Computed values

With r2SCAN+rVV10, we obtain for magnesium tetraboride (Pnma, no. 62) an energy of the cheapest swap of two unlike atoms of 7.04 eV.